DFT results

crystal	space group	system	method	remark	result	experiment
CaPb2S3	P-3m1, no. 164	-	r²SCAN	-	E_f -1.25 eV/atom	-
MgZn5O6	P31m	carriers: electrons	PBEsol, with HSE06's band energies	-	n-type Seebeck coefficient magnitude predicted by that model for 10¹⁸ carriers/cm³ 290 μV/K; electron density-of-states effective mass (HSE06) 0.28 mₑ	-
monoclinic arsenic tritelluride	-	-	r2SCAN with independent particles and optB86b-vdW's gap, where absorption reaches 1 per μm	by direct transitions alone, 0.15 eV above the indirect gap	photon energy at which the absorption coefficient reaches 1 μm⁻¹ 0.46 eV	-
BaLaAlO4	I4mm, no. 107	-	HSE06	-	computed Eg (direct) 4.30 eV	-
Al(H2PO2)3	R-3, no. 148	-	r²SCAN	-	magnetic moment per atom 0.00 μB/atom	-
KInCl3F	P-6	-	r²SCAN	-	E_f -1.98 eV/atom	-
BaAg2	P6/mmm, no. 191	-	anisotropic Eliashberg theory in PBEsol	-	superconducting transition temperature from anisotropic Eliashberg theory 0.0 K	-
CsGaO2	I-42d, no. 122	-	GW (G0W0 from r2SCAN)	-	computed Eg 5.82 eV	-
Li2PtH2	Immm	-	phonons alone in PBEsol, at 300 K	-	300 K mean free path of conduction electrons 45.8 nm	-
Zr3NbGa2	P-3m1, no. 164	-	anisotropic Eliashberg theory in PBEsol	-	superconducting transition temperature from anisotropic Eliashberg theory 4.9 K	-
Hf2Nb4Ag	I4/mmm, no. 139	-	GGA-PBEsol	-	intrinsic resistivity at 300 K 38.8 uOhm cm	-
K2GeF6	P-3m1	-	r2SCAN+rVV10	-	density 3.61 g/cc; energy relative to competing phases -72 meV/atom; E_coh per atom 4.30 eV/atom	density 3.32 g/cm³
BaPdP	P-6m2, no. 187	wavelength: 633, thickness: 10	r2SCAN, for the best-conducting or the mean polarisation	-	ħω_p of the lowest plasmon (most conductive polarisation or polarisation average) 3.05 eV; photon energy for an interband contribution of 1 to the imaginary permittivity (light polarized along the best-conducting direction or polarization-averaged) 0.56 eV	-
LuPt2Si	Pnma, no. 62	-	r2SCAN, from the Fermi surface	-	mean plasma frequency 3.14 eV	-
Bi2MgTe4	R-3m, no. 166	-	HSE06	-	computed Eg (direct) 1.36 eV	-
RhPb2	I4/mmm, no. 139	-	GGA-PBE	-	computed Eg 0.00 eV	RhPb2 (C16, I4/mcm): band gap 0 eV (a metal, no gap)